First-principles data

| Compound | Symmetry | Case | Theory | Remark | Result |
|---|---|---|---|---|---|
| MgIn2GeN4 | I-42m | - | DFT (LDA) | - | calculated smallest direct gap 0.998 eV |
| rhombohedral Bi1 I6 In1 Rb2 | R-3, No. 148 | lattice parameters set to Cs₂InBiI₆ values | hybrid DFT (HSE06) | - | calculated smallest direct gap 1.559 eV |
| Ba2ZrGeO6 | Fm-3m | - | DD-RSH-CAM+SOC | - | calculated smallest direct gap 6.934 eV |
| tetragonal Ca1 N1 Nb1 O2 | P4mm, No. 99 | - | rSCAN | - | calculated smallest direct gap 2.454 eV |
| Rb3NaAuICl2 | Pm | +2.25% shear strain between [100] and [010] | hybrid DFT (HSE06) | - | calculated smallest direct gap 3.834 eV; strain energy Es 0.017 meV/atom; σ_shear 0.034 GPa |
| rhombohedral Be2 Hg3 Se5 | R3m, No. 160 | - | r²SCANh | - | calculated smallest direct gap 0.532 eV |
| rhombohedral rubidium dibromoiodide | R-3m, No. 166 | - | hybrid DFT (HSE06) | - | calculated smallest direct gap 3.259 eV; mh* (harmonic average over directions) 1.464 mₑ; Voigt–Reuss–Hill shear modulus 2.06 GPa; E_VRH 5.71 GPa; single-crystal elastic constant C11 11.27 GPa; single-crystal elastic constant C12 8.77 GPa |
| tetragonal yttrium oxytelluride | I4/mmm, No. 139 | (110)-plane biaxial strain: -1.6% | B3PW91 | - | calculated smallest direct gap 3.509 eV |
| hexagonal As1 B1 Ca3 O3 | P6₃/mmc, No. 194 | - | r²SCAN+D4 | - | calculated smallest direct gap 2.896 eV |
| monoclinic Br5 I1 Li2 Te1 | Cm, No. 8 | - | ωB97X | - | calculated smallest direct gap 6.719 eV |
| MgCdZn2O4 | Cmmm | +1.5% shear strain between [010] and [001] | DD-RSH-CAM | doubtful: differences from other cells or methods may come from unequal k-meshes, smearings or other settings | calculated smallest direct gap 3.573 eV |
| BaCaB2O5 | C2 | - | SCAN+rVV10 | - | calculated smallest direct gap 5.314 eV |
| AgAlO2 | Pna21 | -3.6% biaxial strain in the (001) plane | hybrid DFT (HSE06) | - | calculated smallest direct gap 2.603 eV |
| K2NiF4-type Ca2SiO4 | I4/mmm | +0.8% uniaxial strain along [110] | WC | - | calculated smallest direct gap 5.048 eV |
| trigonal In1 N3 Sc2 | P-3m1, No. 164 | under uniaxial strain of +1% in the [0001] direction | DFT (LDA) | - | calculated smallest direct gap 1.966 eV |
| Zn6HgSe3Te4 | R3m | on the lattice of Cd6HgSe3Te4 | hybrid DFT (HSE06) | - | calculated smallest direct gap 0.310 eV |
| PbTiF6 | Fm-3m | -3% uniaxial strain along [001] | HISS | - | calculated smallest direct gap 5.787 eV |
| GeSb4STe6 | P-3m1 | - | v2-sregTM | - | calculated smallest direct gap 0.329 eV |
| rhombohedral Bi1 I6 In1 K2 | R-3, No. 148 | - | revM06 | - | calculated smallest direct gap 3.053 eV |
| tetragonal ordered Mg₀.₅Cd₀.₅Se | P-4m2, No. 115 | - | hybrid DFT (HSE06) | - | calculated smallest direct gap 2.329 eV |
| SnSiO4 | Cmmm | - | evGW0@r²SCAN | - | calculated smallest direct gap 4.871 eV |
| rhombohedral ordered In₀.₅Al₀.₅P₀.₇₅As₀.₂₅ | R3m, No. 160 | +2% [0001] uniaxial strain, lateral dimensions fixed | DFT (PBEsol) | - | calculated smallest direct gap 0.735 eV |
| K2HgTe | Fm-3m | - | MS2 | - | calculated smallest direct gap 1.942 eV |
| Bi2WO6 | Aea2 | at 6 GPa | DD-PBE0+SOC | - | calculated smallest direct gap 2.983 eV |